Computed values

reaction LaCl₃(NH₃)(g) + e⁻ → LaCl₃⁻(g) + NH₃(g); PBE0-D3(BJ)//ωB97X-D3(BJ) (remark: not checked against measurements); thermochemical threshold at 0 K -0.23 eV
gas-phase dissociative ionization e⁻ + RhCp(CO)(SMe2) → RhCp(CO)⁺ + Me2S + 2 e⁻; r2SCAN-D4//ωB97X-D3(BJ) (remark: not checked against measurements); thermochemical threshold at 0 K 8.72 eV
the gas-phase dissociative ionization e⁻ + SO(OH)2 → S(OH)2 + O⁺ + 2 e⁻, parent molecule: sulfurous acid; CCSD(T)//ωB97X-D3(BJ) (remark: not checked against measurements); thermochemical threshold at 0 K 18.40 eV
gas-phase DEA reaction GaClBr₂ + e⁻ → GaClBr + Br⁻; B2GP-PLYP-D3(BJ)//ωB97X-D3(BJ) (remark: not checked against measurements); thermochemical threshold at 0 K 0.28 eV